Relaxed structures from a DFT study of interstitial H near the interface of HfO2/SiO2 on Si0.75Ge0.25(001) strained to Si

They can include metastable forms and reference structures, such as a clean host or a free molecule. Learned potentials proposed many of the starting structures, and made any amorphous part.

A periodic cell (Ge22H5Hf33O130Si100, net moment 1 μB), relaxed in r2SCAN:
290
Lattice="10.8885 0 0 0 10.8885 0 1.0626 -0.3853 38.1647" pbc="T T T"
O 2.845 2.755 0.08
O 8.316 8.124 0.13
Si 4.05 3.853 0.236
Si 9.478 9.263 0.216
Si 1.596 1.741 0.338
Si 2.001 7.051 0.309
Si 4.072 9.38 0.297
Si 7.208 6.973 0.415
Si 7.503 1.794 0.502
Si 9.143 3.563 0.501
Si 0.246 8.13 1.515
Ge 2.828 0.048 1.556
Si 8.514 0.042 1.65
Si 5.677 2.765 1.623
Ge 5.592 8.172 1.645
Ge 8.305 5.382 1.748
Si 3.071 5.497 1.652
Ge 0.07 2.746 1.777
Si 4.295 1.366 2.954
Ge 1.56 4.2 3.014
Si 9.811 6.781 2.978
Si 1.522 9.513 2.986
Ge 7.023 9.604 2.988
Si 4.338 6.796 3.125
Si 9.769 1.284 3.188
Si 6.917 4.082 3.15
Si 5.615 0.032 4.389
Ge 2.934 2.725 4.377
Si 8.348 2.704 4.442
Ge 8.406 8.15 4.367
Si 2.916 8.19 4.385
Si 0.205 5.498 4.451
Si 5.653 5.463 4.531
Si 0.26 10.834 4.485
Si 1.589 1.354 5.823
Si 6.978 1.358 5.77
Si 4.261 4.095 5.804
Si 9.738 4.086 5.796
Si 1.571 6.844 5.772
Si 7.045 6.819 5.843
Si 4.289 9.539 5.786
Si 9.745 9.51 5.794
Si 2.969 0.03 7.184
Ge 8.358 -0.006 7.153
Si 0.211 2.722 7.175
Ge 5.615 2.708 7.161
Ge 2.909 5.472 7.179
Si 8.414 5.461 7.188
Ge 11.075 8.137 7.186
Si 5.66 8.185 7.183
Si 9.738 1.359 8.542
Si 4.295 1.361 8.603
Si 1.546 4.093 8.566
Ge 7.001 4.111 8.559
Si 4.321 6.808 8.564
Si 9.731 6.787 8.614
Si 7.01 9.529 8.579
Ge 1.576 9.551 8.564
Si 5.689 0.02 9.946
Si 11.039 -0.008 9.918
Si 2.956 2.786 9.915
Si 8.369 8.173 9.949
Ge 8.358 2.686 9.964
Si 11.102 5.437 9.961
Si 5.633 5.457 9.96
Ge 2.97 8.156 9.978
Si 1.556 1.382 11.139
Si 9.7 4.109 11.291
Si 6.996 6.815 11.293
Si 4.384 9.545 11.306
Si 6.993 1.336 11.415
Si 4.317 4.1 11.381
Si 1.576 6.775 11.353
Si 9.701 9.536 11.358
Ge 2.971 0.103 12.506
Ge 11.066 2.656 12.53
Si 2.991 5.506 12.735
Ge 8.332 5.457 12.687
Ge 5.688 8.172 12.743
Si 11.092 8.156 12.671
Si 8.335 -0.045 12.782
Si 5.661 2.73 12.786
Ge 1.565 4.032 13.911
Si 1.675 9.547 13.853
Si 9.731 1.34 14.034
Si 4.282 1.321 14.092
Si 9.75 6.816 14.069
Si 6.99 4.111 14.18
Si 4.263 6.904 14.199
Ge 7.042 9.509 14.337
Si 0.548 0.199 15.128
Si 10.918 5.189 15.229
Si 2.624 2.447 15.255
Si 8.706 2.978 15.325
Si 3.301 8.764 15.318
Si 5.064 10.405 15.383
Si 5.875 5.776 15.462
Si 8.272 7.826 15.587
O 1.565 1.282 15.801
O 9.826 4.085 15.837
O 7.102 6.758 15.974
H 0.799 5.818 16.328
O 3.044 3.247 16.607
O 8.162 2.189 16.661
H 10.214 9.724 16.747
O 11.092 10.169 16.7
H 5.318 -0.067 16.794
O 2.471 8.638 16.804
O 5.125 5.404 16.868
O 9.02 8.185 17.07
Si 1.347 9.301 17.726
Si 2.573 3.396 18.14
O 6.434 3.519 18.075
O 10.005 5.919 18.143
Si 7.832 2.707 18.156
O 1.041 3.98 18.234
Si 5.3 4.654 18.275
Si 9.784 7.498 18.362
O 11.231 8.255 18.419
O 9.191 3.476 18.656
O 2.671 1.946 18.827
O 3.798 4.261 18.788
Si 10.472 4.489 18.798
O 1.968 10.316 18.787
O 7.454 1.476 19.113
O 5.947 5.573 19.447
Si 2.048 0.774 19.715
O 8.988 7.756 19.772
O 11.412 1.231 20.049
O 6.631 10.065 20.144
Si 7.499 0.54 20.415
O 10.697 4.75 20.368
O 9.091 0.233 20.619
Si 6.376 5.182 20.962
O 2.889 0.529 21.06
Si 10.354 1.013 21.229
O 7.817 4.522 21.243
Si 9.184 7.992 21.379
Hf 5.979 8.792 21.482
O 5.27 4.151 21.589
O 6.375 6.656 21.666
O 10.371 8.938 21.723
O 7.038 1.213 21.801
O 3.232 5.74 21.825
Hf 9.705 4.456 21.987
O 4.127 8.215 22.029
O 10.015 2.409 22.055
O 9.304 6.576 22.221
O 7.849 8.574 22.208
O 2.846 3.119 22.328
O 1.534 7.679 22.315
Si 3.876 4.35 22.351
O 11.005 0.263 22.511
Si 2.999 7.169 22.531
O 5.365 10.271 22.742
Hf 3.137 1.015 22.972
O 11.281 4.801 23.302
Hf 0.675 9.217 23.289
Hf 7.573 6.626 23.489
O 2.563 9.934 23.461
Hf 6.562 0.841 23.698
O 4.891 1.952 23.753
O 1.572 1.797 23.893
O 3.827 4.589 24.008
O 6.46 5 23.975
Hf 10.418 1.524 24.133
O 8.849 4.855 24.102
O 8.394 1.969 24.16
O 3.337 7.196 24.205
O 5.869 7.608 24.191
Hf 1.833 3.814 24.335
Hf 4.424 9.181 24.294
O 11.448 7.812 24.822
Hf 10.418 6.016 24.898
O 8.72 7.438 24.944
O 10.623 10.586 24.902
Hf 5.029 5.912 25.142
O 6.207 10.137 25.053
O 3.701 0.326 25.212
Hf 7.49 3.596 25.17
O 10.987 3.064 25.421
O 1.371 5.466 25.625
O 6.572 1.66 25.707
Hf 4.533 2.187 25.891
O 2.705 2.995 26.057
O 5.576 4 26.082
Hf 2.145 7.302 26.174
O 3.705 8.759 26.193
O 6.689 6.258 26.478
O 3.749 6.01 26.666
O 8.589 9.754 26.683
O 9.779 5.98 26.77
Hf 6.804 -0.261 26.922
Hf 8.287 7.572 26.944
O 1.444 0.76 27.009
O 1.27 9.103 27.03
Hf 10.508 10.402 26.958
O 7.986 3.743 27.06
Hf 3.006 10.458 27.07
O 9.912 1.437 27.19
Hf 0.928 2.699 27.323
O 4.683 0.865 27.509
O 6.483 8.798 27.717
Hf 6.5 4.9 28.05
O 1.936 6.888 28.231
O 9.963 7.931 28.179
O 7.257 1.118 28.35
O 10.379 3.899 28.36
Hf 8.866 2.48 28.539
O 2.234 3.773 28.478
O 4.899 3.645 28.601
Hf 3.369 5.455 28.654
O 8.011 6.16 28.705
Hf 9.943 5.839 28.916
O 5.215 6.368 29.005
O 2.759 9.708 29.028
O 10.609 10.318 29.037
Hf 0.823 8.495 29.143
Hf 5.591 1.864 29.369
O 0.914 1.852 29.504
O 7.291 3.457 29.561
Hf 5.756 8.309 29.552
O 5.403 10.469 29.819
O 3.72 1.491 30.051
O 11.059 6.92 30.272
O 9.269 1.866 30.43
Hf 2.347 2.953 30.363
O 2.898 5.093 30.538
O 7.372 8.185 30.529
Hf 10.891 0.475 30.749
Hf 3.6 10.346 30.683
O 9.529 4.653 30.893
O 4.392 8.453 31.045
O 0.906 9.345 31.049
O 5.84 2.493 31.396
Hf 7.92 3.23 31.558
O 1.938 0.842 31.758
O 1.044 3.672 31.81
Si 10.565 4.488 32.115
Si 7.701 8.387 32.099
O 3.491 3.362 32.23
O 7.063 4.914 32.23
Hf 11.155 7.854 32.312
O 9.87 0.08 32.436
O 2.383 7.195 32.419
O 9.162 7.825 32.361
O 7.453 9.935 32.467
Hf 2.504 5.167 32.624
Si 4.823 2.585 32.676
O 7.793 1.688 32.782
O 11.224 5.797 32.781
O 6.488 7.574 32.914
O 3.199 9.82 32.855
O 4.253 1.097 33.033
Si 8.396 0.229 33.082
Si 2.738 0.46 33.149
O 4.713 5.926 33.097
Hf 4.042 7.934 33.126
O 9.741 3.57 33.21
Si 6.363 5.921 33.249
O 5.431 3.302 34.007
O 11.184 8.707 34.097
O 1.914 0.765 34.465
O 2.43 5.173 34.581
O 8.25 0.046 34.704
O 7.174 5.821 34.661
Si 9.966 3.416 34.877
O 3.403 7.585 34.976
O 11.495 2.868 35.206
O 8.773 2.487 35.409
O 9.626 4.897 35.413
O 9.247 7.452 35.397
O 3.476 2.526 35.477
Si 5.104 2.78 35.539
Si 10.745 8.12 35.531
Si 1.944 1.946 35.59
Si 8.477 6.042 35.621
Si 2.427 6.422 35.609
Si 7.793 1.219 35.719
O 6.181 1.544 35.664
O 11.807 6.951 35.876
O 5.44 3.772 36.789
O 10.811 9.191 36.779
O 1.851 1.257 37.051
O 2.836 5.85 37.075
O 7.867 5.963 37.122
O 8.119 0.757 37.221
H 10.698 3.61 37.342
H 5.788 9.568 37.254
O 4.022 7.896 37.979

A periodic cell (Ge22H5Hf33O130Si100, charge -1), relaxed in r2SCAN:
290
Lattice="10.8885 0 0 0 10.8885 0 1.0626 -0.3853 38.1647" pbc="T T T"
O 2.816 2.76 0.063
O 8.283 8.129 0.108
Si 4.023 3.855 0.23
Si 9.449 9.263 0.207
Si 1.571 1.743 0.331
Si 1.968 7.05 0.302
Si 4.034 9.381 0.279
Si 7.178 6.975 0.402
Si 7.474 1.794 0.496
Si 9.111 3.563 0.489
Ge 2.797 0.049 1.545
Si 0.211 8.129 1.506
Si 8.481 0.04 1.642
Si 5.646 2.764 1.614
Si 3.039 5.498 1.644
Ge 5.555 8.172 1.623
Ge 8.273 5.384 1.734
Ge 10.927 2.748 1.763
Si 4.26 1.368 2.944
Ge 1.524 4.204 3.002
Si 9.773 6.783 2.969
Si 1.487 9.516 2.974
Ge 6.981 9.601 2.971
Si 6.884 4.086 3.137
Si 4.305 6.802 3.112
Si 9.735 1.288 3.175
Si 5.576 0.031 4.377
Ge 2.897 2.728 4.363
Si 8.313 2.706 4.43
Si 0.167 5.5 4.439
Ge 8.361 8.149 4.353
Si 2.878 8.194 4.373
Si 5.617 5.467 4.517
Si 0.222 10.837 4.473
Si 1.551 1.361 5.811
Si 6.939 1.359 5.752
Si 4.223 4.099 5.786
Si 9.697 4.09 5.786
Si 7.004 6.82 5.836
Si 1.528 6.851 5.758
Si 4.246 9.543 5.779
Si 9.695 9.516 5.772
Ge 8.314 -0.003 7.141
Ge 5.576 2.707 7.142
Si 2.92 0.034 7.179
Si 11.059 2.726 7.167
Ge 2.869 5.477 7.159
Si 8.37 5.458 7.186
Ge 11.018 8.144 7.165
Si 5.62 8.191 7.175
Si 9.692 1.365 8.533
Si 4.274 6.812 8.547
Ge 1.503 9.563 8.546
Si 4.26 1.363 8.59
Si 1.508 4.103 8.55
Ge 6.958 4.098 8.553
Si 9.68 6.802 8.606
Si 6.97 9.535 8.575
Si 5.636 0.012 9.95
Si 10.976 0 9.93
Si 2.916 2.79 9.899
Si 11.059 5.45 9.948
Si 5.603 5.467 9.941
Ge 2.911 8.179 9.94
Ge 8.316 2.676 9.974
Si 8.307 8.17 9.96
Si 1.513 1.399 11.13
Si 9.662 4.121 11.282
Si 1.533 6.803 11.328
Si 6.878 6.87 11.302
Si 4.343 9.501 11.287
Si 6.961 1.306 11.431
Si 4.277 4.115 11.354
Si 9.63 9.539 11.386
Ge 2.931 0.088 12.47
Ge 11.046 2.691 12.546
Ge 8.28 5.506 12.654
Si 2.972 5.552 12.709
Si 11.07 8.186 12.681
Si 5.631 2.733 12.764
Ge 5.781 8.364 12.817
Si 8.293 -0.037 12.877
Ge 1.558 4.094 13.893
Si 1.628 9.601 13.875
Si 4.261 1.3 14.047
Si 9.771 1.36 14.055
Si 6.971 4.123 14.142
Si 9.684 6.871 14.055
Si 4.269 6.953 14.111
Ge 7.343 9.976 14.963
Si 2.634 2.491 15.219
Si 10.897 5.257 15.21
Si 0.532 0.19 15.299
Si 8.711 3.021 15.309
Si 3.258 8.745 15.327
Si 5.831 5.794 15.412
Si 5.011 10.424 15.447
Si 8.249 7.87 15.662
O 1.564 1.377 15.77
O 9.805 4.156 15.816
O 7.027 6.813 15.866
H 8.06 0.044 15.965
H 0.766 5.889 16.316
O 3.104 3.276 16.571
O 8.155 2.306 16.671
O 11.179 10.242 16.709
H 4.957 0.067 16.848
O 2.463 8.63 16.808
O 5.158 5.392 16.857
O 8.921 7.995 17.169
Si 1.279 9.356 17.661
Si 2.633 3.366 18.108
Si 7.884 2.739 18.189
O 6.498 3.573 18.187
O 1.104 3.944 18.239
O 10.094 5.883 18.222
Si 5.327 4.682 18.279
Si 9.827 7.468 18.391
O 11.24 8.254 18.411
O 9.268 3.443 18.713
O 2.733 1.901 18.766
O 3.841 4.235 18.788
Si 10.554 4.455 18.832
O 1.975 10.262 18.821
O 7.503 1.473 19.105
O 5.919 5.64 19.461
Si 2.088 0.745 19.666
O 9.036 7.708 19.827
O 0.588 1.274 20.046
O 6.696 10.056 20.142
Si 7.56 0.535 20.4
O 10.789 4.69 20.413
O 9.151 0.235 20.622
Si 6.388 5.194 20.948
O 2.938 0.546 21.029
Si 10.418 1.02 21.211
O 7.84 4.545 21.22
Si 9.209 7.972 21.412
Hf 6.016 8.781 21.455
O 5.296 4.151 21.586
O 6.387 6.648 21.693
O 7.087 1.204 21.791
O 3.257 5.744 21.825
O 10.361 8.949 21.791
Hf 9.724 4.447 21.978
O 10.04 2.397 22.067
O 4.166 8.216 22.065
O 7.859 8.548 22.228
O 2.86 3.127 22.315
Si 3.898 4.349 22.34
O 9.343 6.563 22.273
O 1.561 7.69 22.313
O 11.09 0.276 22.491
Si 3.022 7.17 22.534
O 5.418 10.252 22.728
Hf 3.148 1.019 22.927
O 11.293 4.793 23.311
Hf 0.71 9.227 23.295
Hf 7.582 6.61 23.499
O 2.606 9.943 23.453
Hf 6.589 0.834 23.675
O 4.907 1.931 23.73
O 1.605 1.805 23.899
O 3.849 4.576 24.003
O 6.472 4.98 23.986
Hf 10.447 1.529 24.106
O 8.861 4.842 24.122
O 8.417 1.962 24.166
O 3.35 7.184 24.211
O 5.886 7.588 24.224
Hf 1.854 3.816 24.33
Hf 4.455 9.172 24.279
O 11.468 7.815 24.825
Hf 10.432 6.019 24.886
O 10.642 10.591 24.89
O 8.731 7.436 24.952
O 6.231 10.131 25.043
Hf 5.041 5.898 25.147
O 3.726 0.318 25.226
Hf 7.509 3.585 25.175
O 11.005 3.052 25.418
O 1.381 5.464 25.625
O 6.583 1.652 25.697
Hf 4.543 2.176 25.868
O 2.723 2.997 26.059
O 5.591 3.989 26.099
Hf 2.161 7.3 26.169
O 3.719 8.755 26.186
O 6.702 6.251 26.489
O 3.76 6.002 26.67
O 8.609 9.751 26.681
O 9.794 5.978 26.766
Hf 6.827 -0.259 26.906
Hf 8.301 7.565 26.942
Hf 10.528 10.404 26.944
O 1.461 0.757 27.008
O 1.285 9.103 27.029
O 7.998 3.737 27.069
Hf 3.027 10.456 27.062
O 9.927 1.434 27.194
Hf 0.942 2.696 27.311
O 4.694 0.88 27.513
O 6.491 8.807 27.713
Hf 6.511 4.896 28.053
O 1.947 6.886 28.23
O 9.975 7.926 28.18
O 7.267 1.115 28.346
O 10.393 3.894 28.358
Hf 8.879 2.476 28.537
O 2.239 3.773 28.477
O 4.902 3.66 28.625
Hf 3.382 5.451 28.654
O 8.026 6.15 28.709
Hf 9.958 5.835 28.907
O 5.224 6.375 29.007
O 2.774 9.703 29.028
O 10.62 10.315 29.029
Hf 0.834 8.492 29.136
Hf 5.595 1.862 29.36
O 0.92 1.848 29.504
Hf 5.758 8.316 29.542
O 7.297 3.446 29.561
O 5.409 10.474 29.824
O 3.723 1.492 30.049
O 11.069 6.916 30.27
O 9.276 1.86 30.431
Hf 2.35 2.951 30.356
O 2.896 5.095 30.538
O 7.374 8.186 30.518
Hf 10.895 0.469 30.742
Hf 3.605 10.348 30.681
O 9.531 4.647 30.887
O 4.398 8.455 31.046
O 0.909 9.341 31.045
O 5.842 2.487 31.394
Hf 7.922 3.223 31.552
O 1.94 0.835 31.754
O 1.044 3.666 31.808
Si 10.566 4.483 32.109
Si 7.701 8.38 32.089
O 3.491 3.359 32.225
O 7.059 4.91 32.216
O 9.161 7.816 32.349
Hf 11.154 7.849 32.302
O 9.871 0.072 32.431
O 2.38 7.193 32.414
O 7.455 9.928 32.462
Hf 2.502 5.163 32.617
Si 4.822 2.582 32.669
O 7.794 1.68 32.776
O 11.223 5.792 32.777
O 6.487 7.568 32.902
O 3.2 9.817 32.857
O 4.252 1.094 33.031
Si 8.398 0.223 33.076
Si 2.737 0.456 33.146
O 4.709 5.922 33.086
Hf 4.04 7.93 33.119
O 9.735 3.566 33.202
Si 6.359 5.915 33.236
O 5.426 3.303 34.001
O 11.174 8.708 34.086
O 1.906 0.761 34.457
O 2.426 5.17 34.574
O 7.167 5.814 34.647
O 8.244 0.041 34.697
Si 9.956 3.413 34.87
O 3.399 7.579 34.969
O 11.486 2.865 35.193
O 8.761 2.484 35.397
O 9.617 4.894 35.402
O 9.236 7.448 35.381
O 3.465 2.523 35.464
Si 5.093 2.778 35.531
Si 10.733 8.12 35.519
Si 1.933 1.943 35.581
Si 8.467 6.039 35.611
Si 2.418 6.42 35.601
Si 7.782 1.216 35.71
O 6.169 1.541 35.651
O 11.797 6.951 35.86
O 5.424 3.77 36.78
O 10.792 9.189 36.767
O 1.833 1.253 37.038
O 2.815 5.844 37.068
O 7.849 5.961 37.105
O 8.101 0.755 37.21
H 5.743 9.568 37.231
H 10.659 3.602 37.325
O 3.979 7.901 37.962

A periodic cell (Ge22H5Hf33O130Si100, charge -1), relaxed in r2SCAN:
290
Lattice="10.8885 0 0 0 10.8885 0 1.0626 -0.3853 38.1647" pbc="T T T"
O 2.851 2.786 0.081
O 8.322 8.154 0.126
Si 4.059 3.883 0.224
Si 9.487 9.291 0.2
Si 1.605 1.768 0.34
Si 2.012 7.082 0.3
Si 4.082 9.413 0.288
Si 7.216 7.001 0.409
Si 7.514 1.824 0.495
Si 9.156 3.596 0.492
Si 0.259 8.166 1.505
Ge 2.843 0.081 1.554
Si 8.533 0.076 1.64
Si 5.691 2.802 1.614
Si 3.087 5.532 1.642
Ge 5.604 8.208 1.637
Ge 8.32 5.416 1.742
Ge 0.082 2.784 1.773
Si 4.311 1.405 2.948
Ge 1.575 4.241 3.005
Si 9.825 6.82 2.971
Si 1.534 9.549 2.982
Ge 7.037 9.642 2.978
Si 6.931 4.119 3.143
Si 4.351 6.833 3.118
Si 9.782 1.321 3.182
Si 5.634 0.074 4.382
Si 8.364 2.744 4.437
Ge 2.951 2.77 4.367
Si 0.223 5.541 4.444
Si 2.931 8.229 4.38
Ge 8.422 8.193 4.36
Si 0.275 -0.012 4.481
Si 5.669 5.505 4.524
Si 1.607 1.403 5.814
Si 6.995 1.401 5.767
Si 4.277 4.14 5.798
Si 9.755 4.129 5.788
Si 1.587 6.886 5.77
Si 7.061 6.864 5.835
Si 4.307 9.583 5.778
Si 9.759 9.556 5.789
Ge 8.375 0.041 7.157
Si 2.989 0.082 7.175
Si 0.232 2.771 7.173
Ge 5.634 2.754 7.158
Ge 2.929 5.517 7.181
Si 8.434 5.51 7.181
Ge 0.206 8.188 7.183
Si 5.68 8.233 7.179
Si 9.762 1.41 8.543
Si 4.314 1.409 8.601
Si 1.565 4.142 8.57
Ge 7.023 4.159 8.551
Si 9.749 6.84 8.61
Si 4.339 6.863 8.563
Ge 1.596 9.61 8.555
Si 7.028 9.573 8.585
Si 11.067 0.044 9.928
Si 2.971 2.828 9.923
Si 5.701 0.064 9.957
Ge 8.385 2.745 9.963
Si 5.664 5.515 9.958
Si 11.122 5.498 9.968
Ge 2.988 8.224 9.975
Si 8.394 8.225 9.962
Si 1.585 1.425 11.163
Si 9.725 4.166 11.299
Si 7.021 6.873 11.308
Si 4.384 9.607 11.332
Si 7.026 1.381 11.403
Si 4.334 4.165 11.366
Si 1.582 6.867 11.351
Si 9.738 9.579 11.376
Ge 11.082 2.711 12.549
Ge 2.942 0.115 12.578
Ge 8.378 5.534 12.725
Si 3.013 5.603 12.712
Si 11.135 8.235 12.741
Si 8.37 0.015 12.801
Si 5.686 2.776 12.76
Ge 5.719 8.229 12.771
Ge 1.591 4.14 13.869
Si 1.654 9.62 14.015
Si 4.321 1.379 14.077
Si 9.794 1.366 14.059
Si 9.786 6.895 14.141
Si 7.008 4.145 14.158
Si 4.268 6.967 14.216
Ge 7.087 9.562 14.363
Si 2.676 2.576 15.206
Si 8.723 2.998 15.311
Si 10.95 5.233 15.266
Si 0.528 0.262 15.377
Si 3.351 8.835 15.444
Si 5.125 10.487 15.4
Si 5.854 5.777 15.459
O 1.571 1.487 15.677
Si 8.273 7.86 15.679
O 9.84 4.113 15.803
O 7.066 6.782 15.896
H 0.674 8.316 16.296
H 0.835 5.782 16.392
O 8.165 2.22 16.639
O 3.066 3.372 16.567
H 5.395 0.053 16.794
O 11.147 10.505 16.834
O 5.147 5.375 16.876
O 2.768 8.808 16.972
O 8.854 8.086 17.198
Si 1.166 9.212 17.491
Si 2.576 3.354 18.109
O 6.458 3.497 18.101
Si 7.866 2.695 18.153
O 10.022 5.917 18.182
O 1.062 3.975 18.253
Si 5.302 4.612 18.281
Si 9.769 7.511 18.425
O 11.139 8.318 18.584
O 2.634 1.852 18.66
O 9.217 3.467 18.654
O 3.821 4.17 18.807
Si 10.494 4.492 18.808
O 1.855 10.18 18.765
O 7.511 1.442 19.089
Si 1.99 0.66 19.547
O 5.926 5.549 19.455
O 8.923 7.673 19.851
O 11.415 1.275 19.996
O 6.667 10.037 20.133
Si 7.531 0.514 20.396
O 10.7 4.719 20.392
O 9.109 0.205 20.661
O 2.867 0.545 20.933
Si 6.356 5.145 20.962
Si 10.399 1.001 21.185
O 7.799 4.488 21.245
Si 9.143 7.946 21.427
Hf 5.972 8.747 21.429
O 5.25 4.112 21.589
O 6.342 6.606 21.688
O 7.025 1.208 21.762
O 3.221 5.73 21.817
O 10.282 8.927 21.835
Hf 9.685 4.425 21.979
O 10.021 2.376 22.054
O 4.13 8.194 22.069
O 7.791 8.515 22.247
O 2.797 3.122 22.279
Si 3.848 4.329 22.327
O 9.289 6.536 22.286
O 1.522 7.676 22.306
O 11.105 0.264 22.458
Si 2.982 7.153 22.53
O 5.398 10.213 22.706
Hf 3.072 1.006 22.813
O 11.254 4.779 23.308
Hf 0.681 9.213 23.283
O 2.585 9.944 23.427
Hf 7.53 6.589 23.508
Hf 6.541 0.813 23.642
O 4.831 1.872 23.692
O 1.581 1.79 23.887
O 3.806 4.542 23.993
O 6.427 4.948 23.988
Hf 10.42 1.512 24.08
O 8.821 4.822 24.132
O 8.385 1.937 24.151
O 3.303 7.159 24.208
O 5.836 7.556 24.236
Hf 1.812 3.794 24.323
Hf 4.415 9.162 24.273
O 11.435 7.804 24.822
Hf 10.393 6.009 24.875
O 10.618 10.58 24.877
O 8.691 7.42 24.953
O 6.205 10.108 25.024
Hf 4.995 5.867 25.147
Hf 7.47 3.557 25.17
O 3.705 0.264 25.262
O 10.97 3.02 25.41
O 1.336 5.444 25.622
O 6.532 1.634 25.662
Hf 4.489 2.139 25.829
O 2.681 2.982 26.058
O 5.547 3.958 26.107
Hf 2.122 7.279 26.165
O 3.683 8.72 26.188
O 6.665 6.232 26.488
O 3.717 5.973 26.672
O 8.585 9.739 26.671
O 9.76 5.967 26.762
Hf 6.805 -0.271 26.881
Hf 8.269 7.549 26.937
Hf 10.506 10.392 26.933
O 1.438 0.739 27.02
O 1.254 9.087 27.032
O 7.962 3.716 27.065
Hf 3.005 10.43 27.068
O 9.905 1.418 27.199
Hf 0.916 2.68 27.305
O 4.659 0.893 27.518
O 6.465 8.803 27.707
Hf 6.478 4.882 28.051
O 1.905 6.866 28.23
O 9.942 7.91 28.181
O 7.235 1.107 28.326
O 10.362 3.88 28.355
Hf 8.85 2.462 28.529
O 2.209 3.761 28.481
O 4.869 3.669 28.658
Hf 3.354 5.442 28.657
O 7.997 6.132 28.71
Hf 9.932 5.824 28.898
O 5.194 6.378 29.004
O 2.75 9.672 29.039
O 10.594 10.302 29.027
Hf 11.692 8.479 29.133
Hf 5.564 1.852 29.344
O 0.898 1.837 29.518
Hf 5.743 8.312 29.54
O 7.272 3.432 29.56
O 5.381 10.462 29.819
O 3.701 1.477 30.061
O 11.037 6.907 30.275
O 9.244 1.841 30.429
Hf 2.333 2.942 30.357
O 2.866 5.091 30.546
O 7.361 8.191 30.522
Hf 10.872 0.458 30.738
Hf 3.58 10.335 30.682
O 9.516 4.626 30.896
O 0.89 9.331 31.045
O 4.391 8.447 31.055
O 5.829 2.469 31.395
Hf 7.901 3.209 31.545
O 1.922 0.822 31.768
O 1.034 3.653 31.82
Si 10.554 4.469 32.114
Si 7.689 8.382 32.092
O 3.484 3.356 32.23
O 7.056 4.9 32.231
Hf 11.141 7.837 32.294
O 9.861 0.07 32.441
O 2.372 7.183 32.419
O 9.149 7.818 32.36
O 7.442 9.927 32.479
Hf 2.488 5.154 32.62
Si 4.813 2.572 32.669
O 7.785 1.682 32.794
O 11.212 5.781 32.779
O 6.481 7.564 32.907
O 3.19 9.809 32.865
O 4.238 1.092 33.048
Si 8.389 0.223 33.086
O 4.708 5.916 33.103
Hf 4.036 7.923 33.112
Si 2.726 0.448 33.153
O 9.737 3.559 33.22
Si 6.358 5.912 33.245
O 5.426 3.294 34
O 11.183 8.698 34.084
O 1.91 0.76 34.477
O 2.42 5.174 34.586
O 8.246 0.045 34.712
O 7.173 5.82 34.659
Si 9.963 3.417 34.879
O 3.399 7.59 34.974
O 11.491 2.867 35.216
O 8.771 2.491 35.421
O 9.624 4.898 35.419
O 9.247 7.456 35.396
O 3.474 2.531 35.483
Si 5.101 2.784 35.532
Si 10.746 8.125 35.519
Si 1.943 1.948 35.592
Si 8.476 6.047 35.616
Si 2.425 6.429 35.603
Si 7.79 1.223 35.721
O 6.178 1.549 35.674
O 11.805 6.959 35.886
O 5.442 3.788 36.774
O 10.813 9.208 36.761
O 1.856 1.268 37.059
O 2.844 5.871 37.076
O 7.869 5.983 37.121
O 8.118 0.767 37.226
H 5.795 9.603 37.246
H 10.717 3.649 37.339
O 4.033 7.929 37.969
